DFT results

With PBEsol on HSE06 geometries, we obtain for the complex formed by a F interstitial defect and a F dopant on an O site in monoclinic ZrO2 (charge +1, spin 1/2, on the O site with 3 Zr at a mean 2.09 Å, about C1 symmetry, nucleus: Zr with 7 O at 2.05 to 2.27 Å, 3.53 Å from the atom with the most spin) (remark: the isotropic part lacks core polarization) a ⁹¹Zr anisotropic hyperfine coupling constant b (A∥ = a + 2b) of -0.07 MHz.